HSE06@PBE run on In2BP3 (I-4m2, #119) finished: theoretical Eg^dir = 1.057 eV
DFT-PBE run on Ru3Al (Fm-3m, #225) finished: volume per atom = 14.0 Å³ per atom
DFT-PBEsol run on tetragonal rutile SnO2, under biaxial strain of -0.5% in the (001) plane finished: unit-cell edge length a = 4.747 Å, c-axis lattice parameter = 3.225 Å, density = 6.888 g/cc, ⟨dNN⟩ = 2.057 Å, minimum first-shell distance around Sn = 2.057 Å, largest Sn–ligand distance in the first coordination shell = 2.071 Å [expt.: unstrained SnO2 (P42/mnm): density = 6.95 g/cm³ (298 K); unstrained SnO2 (tetragonal, P42/mnm): a = 4.737, c = 3.186 Å]
PET-OMAD-S+D3(BJ) (machine-learned potential) run on MgZnTe2 (P63mc) finished: directionally averaged lattice thermal conductivity κL at 300 K = 6.210 W/(m K), phonon thermal conductivity κph in the plane normal to c at 300 K = 6.637 W/(m K), c-axis lattice thermal conductivity at 300 K = 5.356 W/(m K), isotropic average of the lattice thermal conductivity tensor at 300 K in the absence of isotopic disorder = 6.397 W/(m K)
GW (G0W0 from PBEsol) run on SrMg2N2 (P-3m1, #164) finished: theoretical energy gap = 2.81 eV
mBJ run on rock-salt NaF (Fm-3m, #225), at 4.5 GPa finished: CBM effective mass = 0.68 m₀
DFT-PBE run on SrWSe4 (I4_1/a, #88) (remark: without LO-TO splitting) finished: maximum zone-center phonon frequency (no LO-TO splitting) = 306 cm^-1
DFT-PBE run on ScInN2 (P-4m2, #115), (001)-plane biaxial strain: +2%, cell clamped out of plane finished: theoretical Eg^dir = 1.844 eV